Computed values

With r2SCAN+D3(BJ), we obtain for aluminum monotelluride (#225) a volume per atom of 24 A^3/atom.
With DFT-LDA, we obtain for BaF₆W (#225) a shear modulus (VRH average) of 17.88 GPa, a VRH Young's modulus of 48.87 GPa, an elastic modulus C11 of 162.5 GPa, an elastic modulus C12 of 10.12 GPa, an elastic modulus C44 of 2.37 GPa and a Hill-averaged Poisson ratio of 0.366.
With DD-r2SCANH, we obtain for Hf₂PtSe₆ (#148) a calculated band gap Eg of 1.4 eV.
Calculations on BaO₄Sb₂ (#166) with SevenNet-0+D3(BJ) (machine-learned potential) (remark: without LO-TO splitting) yield a top zone-centre optical mode of 710 cm-1.